| Crystal | Symmetry | System | Method | Substitution energy [eV] |
|---|---|---|---|---|
| Mo4SeTe7 | P3m1 | Sb substituting for Te (site 3 of 7), 1 in 21 | r2SCAN+rVV10 | 1.19 |